Computed values

solid La(C8H17N2)3 (C8H17N2 has SMILES CC[N-]C(C)=NC(C)(C)C), molecular crystal, space group P21/c, 4 formula units per primitive cell, hypothetical packing copied from the Gd analogue by r²SCAN+rVV10//rev-vdW-DF2 (remark: the same calculation in rev-vdW-DF2 missed its lab check on differences between like compounds) → energy of sublimation in the static-lattice approximation 162.9 kJ mol⁻¹, enthalpy of sublimation at 298 K, estimated as the static sublimation energy minus 2RT 158.0 kJ mol⁻¹
methyl-terminated amorphous SiO$_{2}$ with residual OH (2.8 Si-CH$_{3}$ and 1.4 OH per nm²), a model of SiOCH, reaction PH3 → PH2* + H* (with the H going to the surface's O, opening one of the surface's Si-O bonds), 1.45 nm² cell, gas at 10 Pa by transition-state theory on r²SCAN+rVV10 (remark: this method missed its lab check on sticking probabilities; a lower path may exist; one patch of a glass that a learned potential made; the slab may have a lower form; with estimated vibrations) → log10 of the prefactor of the reaction from the adsorbed state in s⁻¹ at 250 °C 11.3, log10 of the first-order rate constant for reaction of the adsorbed species, in s⁻¹, at 250 °C -15.6
gaseous C2F2, name: difluoroacetylene by binary-encounter-Bethe (BEB) theory on Hartree-Fock orbitals with an ωB97M-V threshold (remark: not checked against measurements) → total electron ionization cross section at 100 eV 5.23 Å², total electron ionization cross section at 200 eV 4.61 Å², total electron ionization cross section at 500 eV 2.96 Å², total electron ionization cross section at 1000 eV 1.86 Å²
D022 niobium trialuminide (I4/mmm), D022 structure by r2SCAN (remark: not checked against measurements) → Al p contribution to the projected density of states at the Fermi level 10 %, Al d-state weight in the summed PDOS at E$_{F}$ 4 %, Nb d-state weight in the summed PDOS at E$_{F}$ 84 %
amorphous 5:1:6 indium-gallium-zinc oxide, In atom (bonded to 5 O and 1 H; to 5 O without the defect; 1.96 Å from the defect) at interstitial H (charge -1; as H on metal; nearest metals Zn at 1.7 Å, In at 2.0 Å, In at 2.8 Å, In at 3.0 Å and Zn at 3.1 Å) by HSE06 on r²SCAN geometries (remark: such values missed their lab check, which had only other elements; a learned potential made the glass; usually not the lowest form at this charge) → quadrupole coupling constant C_Q of ¹¹⁵In 202 MHz
solid Nb2Br10, molecular crystal, space group P-1, 1 formula unit per primitive cell by r²SCAN-D4//rev-vdW-DF2 (remark: the same calculation in rev-vdW-DF2 missed its lab check on differences between like compounds; melting and decomposition are ignored) → base-10 logarithm of the vapor pressure in Pa at 25 °C 1.5, base-10 logarithm of the vapor pressure in Pa at 75 °C 3.4, base-10 logarithm of the vapor pressure in Pa at 125 °C 4.9, base-10 logarithm of the vapor pressure in Pa at 175 °C 6.0, temperature for a sublimation pressure of 1 Torr 313 K
wurtzite zinc(II) oxide (P6$_{3}$mc), gallium–vacancy pair moving on the zinc sublattice, path: the lowest for long-range travel within one plane, charge -1 by r2SCAN (remark: a rival form or path lies close; not checked against measurements) → lowest eigenvalue of the saddle-point elastic dipole tensor relative to the orientation-averaged ground state (positive for lattice expansion) -10.9 eV, intermediate principal component of the activation elastic dipole, saddle point minus orientation-averaged ground state (positive if it expands the crystal) -4.5 eV, largest principal value of the saddle-point elastic dipole tensor relative to the orientationally averaged ground-state dipole tensor (positive for lattice expansion) -1.0 eV
hydrogen-covered silicon (001) 2×1 surface, reaction C (second layer) + Si (top layer) → C (top layer) + Si (second layer) (direct exchange between the top two layers; the two bonded atoms swap places directly, with no adatom or vacancy to help), 2.36 nm² cell by r²SCAN+rVV10 → change in zero-point energy on reaction 0.09 eV
O vacancy with added 2 H near the interface of orthorhombic Hf0.5Zr0.5O2(100) on amorphous SiO2, 0.3 Å into the orthorhombic Hf0.5Zr0.5O2 from interface 1 by HSE06 (remark: one site in one model; the passivant doesn't stay bonded at the defect; not checked against measurements) → binding energy (positive if bound) relative to 2 separate atoms of interstitial H 2.8 Å into the amorphous SiO2 (Fermi level at the VBM of orthorhombic Hf0.5Zr0.5O2) 0.01 eV, binding energy (positive if bound) relative to 2 separate atoms of interstitial H 2.8 Å into the amorphous SiO2 (Fermi level at mid-gap of orthorhombic Hf0.5Zr0.5O2) 0.01 eV
atomic O adsorbed on Ru(0001) precovered with 5.9 O per nm², 1.02 nm² cell by r²SCAN+rVV10//rev-vdW-DF2 (remark: the same calculation in rev-vdW-DF2 missed its lab check on clean surfaces) → formation energy ΔE$_{f}$ with respect to gaseous H$_{2}$O and H$_{2}$ 0.02 eV, ΔE$_{ads}$ relative to the clean surface (positive = weaker adsorption) 0.74 eV
pristine ($\bar{1}$11) facet of m-HfO$_{2}$, O atom (bonded to Mo, and to Hf of the surface) of intact adsorbed MoO2Cl2, coverage 0.76 per nm² by HSE06 ΔSCF on r²SCAN+rVV10 geometries (remark: its lab check passed, but had no case like this) → O 1s core-level binding energy (CLBE, from the surface's pre-adsorption vacuum level, aligned to one measured peak) 536.08 eV, O 1s relative binding energy (substrate line set to zero) 0.59 eV
beta-trisilicon tetranitride, Si$_{N}$-H$_{i}$ pair, charge +1, spin 1/2, on the N site with 3 Si at a mean 1.74 Å, about Cs symmetry, nucleus: Si with 4 N at 1.68 to 1.97 Å and 1 Si at 2.36 Å, 2.36 Å from the atom with the most spin by r²SCAN on HSE06 geometries (remark: this charge is never the stable one; the isotropic part lacks core polarization) → isotropic ²⁹Si hyperfine parameter A$_{iso}$ 1.51 MHz, silicon-29 dipolar hyperfine coupling constant (A∥ − A$_{iso}$)/2 -13.5 MHz